Computed values

amorphous SiO$_2$ surface bearing 4.1 OH groups per nm², reaction O-H* + MoO2Cl2 → O-MoO2Cl* + HCl at a full inhibitor layer of (dimethylamino)trimethylsilane (bound by SiMe3(NMe2) + H* → SiC3H9* + C2H7N; 2.8 per nm²), less one molecule per cell,, in-plane cell area 1.45 nm², pressure of the gas 10 Pa | transition-state theory on HSE06-D3(BJ)//r2SCAN+rVV10 (remark: not checked against measurements; one patch of a glass that a learned potential made; the slab has a lower form; with estimated vibrations) | common logarithm of the net per-site reaction rate in s⁻¹ at 250 °C, competition from other reactions ignored: -2.1 | common logarithm of the net per-site reaction rate in s⁻¹ at 400 °C, competition from other reactions ignored: -1.7 | common logarithm of the net per-site reaction rate in s⁻¹ at 550 °C, competition from other reactions ignored: -1.4